Simulation summary

When La<sub>3</sub>As<sub>2</sub>O (space group Pnma) is calculated with r2SCAN+rVV10, the mean Bader basin volume (La) is 23.0 Å³, the mean Bader basin volume (As) is 36.1 Å³ and the mean Bader basin volume (O) is 13.8 Å³. When TaV<sub>3</sub>Se<sub>8</sub> (tantalum vanadium selenide) (space group P-6m2) is calculated with r2SCAN+rVV10, the mean Bader basin volume (Ta) is 13.6 Å³, the mean Bader basin volume (V) is 10.0 Å³ and the mean Bader basin volume (Se) is 26.0 Å³. We ran DFT-r2SCAN on the Y-Rh-Bi compound Y<sub>6</sub>Rh<sub>2</sub>Bi (space group Immm) and found that its mean Bader basin volume (Y) is 21.7 Å³, its mean Bader basin volume (Rh) is 33.3 Å³ and its mean Bader basin volume (Bi) is 45.8 Å³. We ran DFT-r2SCAN on Ti2FeCo (space group P4/mmm) and found that its mean Bader basin volume (Ti) is 9.9 Å³, its mean Bader basin volume (Fe) is 16.6 Å³ and its mean Bader basin volume (Co) is 16.7 Å³. When RbPuO<sub>5</sub>As (space group C2/c) is calculated with r2SCAN+U, the mean Bader basin volume (Rb) is 25.0 Å³, the mean Bader basin volume (Pu) is 16.8 Å³, the mean Bader basin volume (As) is 8.0 Å³ and the mean Bader basin volume (O) is 17.0 Å³. We ran DFT-r2SCAN on YTiZn4 (space group F-43m) and found that its mean Bader basin volume (Y) is 15.8 Å³, its mean Bader basin volume (Ti) is 15.1 Å³ and its mean Bader basin volume (Zn) is 17.7 Å³. When TaTe<sub>2</sub> (tantalum telluride) (space group Fmm2) is calculated with r2SCAN+rVV10, the mean Bader basin volume (Ta) is 16.1 Å³ and the mean Bader basin volume (Te) is 33.9 Å³. When MgPt<sub>2</sub>Si (magnesium platinum silicide) (space group Cmcm) is calculated with DFT-r2SCAN, the mean Bader basin volume (Mg) is 5.4 Å³, the mean Bader basin volume (Pt) is 22.9 Å³ and the mean Bader basin volume (Si) is 10.4 Å³. When Ca2Au3Al4Si (space group P-4m2) is calculated with DFT-r2SCAN, the mean Bader basin volume (Ca) is 14.2 Å³, the mean Bader basin volume (Au) is 35.2 Å³, the mean Bader basin volume (Al) is 9.3 Å³ and the mean Bader basin volume (Si) is 26.3 Å³. When Y<sub>9</sub>Al<sub>5</sub>S<sub>21</sub> (yttrium aluminum sulfide) (space group R3) is calculated with DFT-r2SCAN, the mean Bader basin volume (Y) is 14.6 Å³, the mean Bader basin volume (Al) is 4.8 Å³ and the mean Bader basin volume (S) is 27.7 Å³. We ran DFT-r2SCAN on MgBiS<sub>2</sub>Cl (space group C2/m) and found that its mean Bader basin volume (Bi) is 23.1 Å³, its mean Bader basin volume (Mg) is 5.8 Å³, its mean Bader basin volume (S) is 27.8 Å³ and its mean Bader basin volume (Cl) is 30.8 Å³. When K8CaPo6 (space group I-42m) is calculated with r2SCAN+rVV10, the mean Bader basin volume (K) is 23.4 Å³, the mean Bader basin volume (Ca) is 18.5 Å³ and the mean Bader basin volume (Po) is 63.9 Å³. When ZrP<sub>2</sub>Se (space group Pm) is calculated with r2SCAN+rVV10, the mean Bader basin volume (Zr) is 13.6 Å³, the mean Bader basin volume (P) is 20.2 Å³ and the mean Bader basin volume (Se) is 29.6 Å³. When the Ba-Ag-Zn compound BaAgZn<sub>2</sub> (space group Pmmn) is calculated with DFT-r2SCAN, the mean Bader basin volume (Ba) is 31.5 Å³, the mean Bader basin volume (Ag) is 27.4 Å³ and the mean Bader basin volume (Zn) is 21.6 Å³. We ran DFT-r2SCAN on the Dy-Ni-Ga compound DyNiGa (space group Pnma) and found that its mean Bader basin volume (Dy) is 16.6 Å³, its mean Bader basin volume (Ni) is 17.8 Å³ and its mean Bader basin volume (Ga) is 18.4 Å³. We ran r2SCAN+U on Co<sub>2</sub>Mn<sub>3</sub>Cr<sub>3</sub>O<sub>16</sub> (cobalt manganese chromium oxide) (space group Cm) and found that its mean Bader basin volume (Co) is 7.0 Å³, its mean Bader basin volume (Mn) is 6.7 Å³, its mean Bader basin volume (Cr) is 6.8 Å³ and its mean Bader basin volume (O) is 11.5 Å³. We ran DFT-r2SCAN on BaB<sub>2</sub>Se<sub>6</sub> (space group Cmce) and found that its mean Bader basin volume (Ba) is 29.6 Å³, its mean Bader basin volume (B) is 6.3 Å³ and its mean Bader basin volume (Se) is 31.5 Å³. We ran r2SCAN+rVV10 on CdSn2F6 (space group P-1) and found that its mean Bader basin volume (Cd) is 13.4 Å³, its mean Bader basin volume (Sn) is 23.6 Å³ and its mean Bader basin volume (F) is 13.5 Å³. When La<sub>2</sub>RuPt<sub>3</sub>Si<sub>4</sub> (lanthanum ruthenium platinum silicide) (space group P-4m2) is calculated with DFT-r2SCAN, the mean Bader basin volume (La) is 19.8 Å³, the mean Bader basin volume (Ru) is 19.2 Å³, the mean Bader basin volume (Pt) is 23.5 Å³ and the mean Bader basin volume (Si) is 12.6 Å³. We ran DFT-r2SCAN on the Ti-Mo-Fe compound Ti<sub>2</sub>MoFe (space group P4/mmm) and found that its mean Bader basin volume (Ti) is 10.4 Å³, its mean Bader basin volume (Mo) is 20.6 Å³ and its mean Bader basin volume (Fe) is 17.4 Å³. We ran DFT-r2SCAN on the Hf-Mn compound HfMn<sub>2</sub> (space group P6<sub>3</sub>/mmc) and found that its mean Bader basin volume (Hf) is 15.7 Å³ and its mean Bader basin volume (Mn) is 15.8 Å³. We ran DFT-r2SCAN on Ho<sub>3</sub>ReB<sub>7</sub> (holmium rhenium boride) (space group Cmcm) and found that its mean Bader basin volume (Ho) is 14.3 Å³, its mean Bader basin volume (Re) is 14.6 Å³ and its mean Bader basin volume (B) is 10.1 Å³. We ran DFT-r2SCAN on the Ca-Y compound CaY (space group P-3m1) and found that its mean Bader basin volume (Ca) is 28.1 Å³ and its mean Bader basin volume (Y) is 46.5 Å³. We ran DFT-r2SCAN on the Ca-La-Zn compound CaLa<sub>5</sub>Zn<sub>6</sub> (space group Cmmm) and found that its mean Bader basin volume (Ca) is 15.4 Å³, its mean Bader basin volume (La) is 25.9 Å³ and its mean Bader basin volume (Zn) is 28.2 Å³.